Computed values

At the RPBE against the same mixture relaxed again level, orthorhombic GeLa2Ni2 [Immm, orthorhombic] (compare: mixture) shows a RPBE formation energy with respect to the mixture of competing phases of 18 meV atom⁻¹. At the RPBE against the same mixture relaxed again level, cubic Al13Cr4Si4 [F-43m, cubic] (compare: mixture) shows a RPBE formation energy with respect to the mixture of competing phases of -42 meV atom⁻¹. According to RPBE against the same mixture relaxed again, tetragonal C4MoTa4 [I4/m, tetragonal] (compare: mixture) has a RPBE formation energy with respect to the mixture of competing phases of -10 meV atom⁻¹. At the RPBE against the same mixture relaxed again level, Ta5Al3C [P63/mcm] (compare: mixture) shows a RPBE formation energy with respect to the mixture of competing phases of 39 meV atom⁻¹.